Compound	Functional	Nearest-neighbor Ta-Ta distance (shortest) [angstrom]
Σ3(77-8)/(-1-14)[1-10] asymmetric tilt GB in bcc Ta	r²SCAN	2.59